Calculated properties

At the DFT (PBEsol) level, indium vanadate-III shows an E_form of -2.1 eV per atom.
According to SevenNet-0 (machine-learned potential), HfZrO4 (Cmmm) has an E_form of -3.5 eV per atom.